Simulation summary

* Ta2GaAl (space group Cmcm): r²SCAN volume-normalised absorption cross-section of a small spherical particle in water over 400–700 nm 12 μm²/μm³, volume-normalised absorption cross-section of a small spherical particle in water over 700–1350 nm 4.3 μm²/μm³
* tetragonal Ta$_4$Nb$_3$Zn (space group P4/mmm): r²SCAN volume-normalised absorption cross-section of a small spherical particle in water over 400–700 nm 15 μm²/μm³, volume-normalised absorption cross-section of a small spherical particle in water over 700–1350 nm 4.1 μm²/μm³
* tetragonal Sr$_2$Ag$_4$ZnSn$_3$ (space group P$\bar{4}$m2): r²SCAN volume-normalised absorption cross-section of a small spherical particle in water over 400–700 nm 30 μm²/μm³, volume-normalised absorption cross-section of a small spherical particle in water over 700–1350 nm 5.5 μm²/μm³
* tetragonal RuB (space group I4$_1$md): r²SCAN volume-normalised absorption cross-section of a small spherical particle in water over 400–700 nm 9.6 μm²/μm³, volume-normalised absorption cross-section of a small spherical particle in water over 700–1350 nm 5.1 μm²/μm³
* cubic SrIn$_7$ (space group Fm$\bar{3}$m): r²SCAN volume-normalised absorption cross-section of a small spherical particle in water over 400–700 nm 6.8 μm²/μm³, volume-normalised absorption cross-section of a small spherical particle in water over 700–1350 nm 1.5 μm²/μm³
* monoclinic Y$_4$NiTeSe$_2$ (space group P2/m): r2SCAN+rVV10 volume-normalised absorption cross-section of a small spherical particle in water over 400–700 nm 16 μm²/μm³, volume-normalised absorption cross-section of a small spherical particle in water over 700–1350 nm 13 μm²/μm³
* tetragonal Mg$_2$TiRh$_4$Ga (space group P4/mmm): r²SCAN volume-normalised absorption cross-section of a small spherical particle in water over 400–700 nm 12 μm²/μm³, volume-normalised absorption cross-section of a small spherical particle in water over 700–1350 nm 5.4 μm²/μm³
* La4RhAgAu2 (space group R-3m): r²SCAN volume-normalised absorption cross-section of a small spherical particle in water over 400–700 nm 19 μm²/μm³, volume-normalised absorption cross-section of a small spherical particle in water over 700–1350 nm 8.3 μm²/μm³
* orthorhombic NbSnBi (space group Fddd): r²SCAN volume-normalised absorption cross-section of a small spherical particle in water over 400–700 nm 9.3 μm²/μm³, volume-normalised absorption cross-section of a small spherical particle in water over 700–1350 nm 3.6 μm²/μm³
* ScMgZnSn (space group Pmmm): r²SCAN volume-normalised absorption cross-section of a small spherical particle in water over 400–700 nm 14 μm²/μm³, volume-normalised absorption cross-section of a small spherical particle in water over 700–1350 nm 5.7 μm²/μm³
* tetragonal LaYInGa (space group P4mm): r²SCAN volume-normalised absorption cross-section of a small spherical particle in water over 400–700 nm 16 μm²/μm³, volume-normalised absorption cross-section of a small spherical particle in water over 700–1350 nm 3.8 μm²/μm³
* tetragonal Ca$_2$Ni$_3$RhSi$_4$ (space group P$\bar{4}$m2): r²SCAN volume-normalised absorption cross-section of a small spherical particle in water over 400–700 nm 24 μm²/μm³, volume-normalised absorption cross-section of a small spherical particle in water over 700–1350 nm 5.3 μm²/μm³
* tetragonal LaNiPdSnSb (space group P4/nmm): r²SCAN volume-normalised absorption cross-section of a small spherical particle in water over 400–700 nm 19 μm²/μm³, volume-normalised absorption cross-section of a small spherical particle in water over 700–1350 nm 8.1 μm²/μm³
* tetragonal Ba$_2$Ag$_3$AuBi$_4$ (space group P$\bar{4}$m2): r2SCAN+rVV10 volume-normalised absorption cross-section of a small spherical particle in water over 400–700 nm 16 μm²/μm³, volume-normalised absorption cross-section of a small spherical particle in water over 700–1350 nm 8.0 μm²/μm³
* YScRhPd (space group F-43m): r²SCAN volume-normalised absorption cross-section of a small spherical particle in water over 400–700 nm 26 μm²/μm³, volume-normalised absorption cross-section of a small spherical particle in water over 700–1350 nm 7.0 μm²/μm³
* orthorhombic PdPtB (space group Pmn2$_1$): r²SCAN volume-normalised absorption cross-section of a small spherical particle in water over 400–700 nm 15 μm²/μm³, volume-normalised absorption cross-section of a small spherical particle in water over 700–1350 nm 7.4 μm²/μm³
* monoclinic La$_2$Mg$_3$Ag$_2$ (space group C2/m): r²SCAN volume-normalised absorption cross-section of a small spherical particle in water over 400–700 nm 25 μm²/μm³, volume-normalised absorption cross-section of a small spherical particle in water over 700–1350 nm 4.7 μm²/μm³
* monoclinic Pd$_3$Pt$_2$Cu$_4$ (space group C2/m): r²SCAN volume-normalised absorption cross-section of a small spherical particle in water over 400–700 nm 17 μm²/μm³, volume-normalised absorption cross-section of a small spherical particle in water over 700–1350 nm 3.8 μm²/μm³
* hexagonal YInAl (space group P$\bar{6}$m2): r²SCAN volume-normalised absorption cross-section of a small spherical particle in water over 400–700 nm 12 μm²/μm³, volume-normalised absorption cross-section of a small spherical particle in water over 700–1350 nm 4.8 μm²/μm³
* tetragonal Y$_2$Ni$_4$AlGe$_3$ (space group P$\bar{4}$m2): r²SCAN volume-normalised absorption cross-section of a small spherical particle in water over 400–700 nm 22 μm²/μm³, volume-normalised absorption cross-section of a small spherical particle in water over 700–1350 nm 7.4 μm²/μm³
* monoclinic Au$_6$Al$_2$Sn (space group C2/m): r²SCAN volume-normalised absorption cross-section of a small spherical particle in water over 400–700 nm 16 μm²/μm³, volume-normalised absorption cross-section of a small spherical particle in water over 700–1350 nm 2.6 μm²/μm³
* cubic Sc$_3$GeC (space group Pm$\bar{3}$m): r²SCAN volume-normalised absorption cross-section of a small spherical particle in water over 400–700 nm 13 μm²/μm³, volume-normalised absorption cross-section of a small spherical particle in water over 700–1350 nm 3.8 μm²/μm³
* hexagonal Sc$_4$InSbN$_2$ (space group P$\bar{6}$m2): r²SCAN volume-normalised absorption cross-section of a small spherical particle in water over 400–700 nm 23 μm²/μm³, volume-normalised absorption cross-section of a small spherical particle in water over 700–1350 nm 4.5 μm²/μm³
* orthorhombic LaY$_2$Sb$_3$ (space group Immm): r2SCAN+rVV10 volume-normalised absorption cross-section of a small spherical particle in water over 400–700 nm 12 μm²/μm³, volume-normalised absorption cross-section of a small spherical particle in water over 700–1350 nm 4.7 μm²/μm³